Computed values

AlB3N3As (space group Pm), S substitutional on N (site 3 of 3), 1 in 12 | r2SCAN meta-GGA | density of states within about 0.4 eV of the Fermi level 0.168 states/eV per atom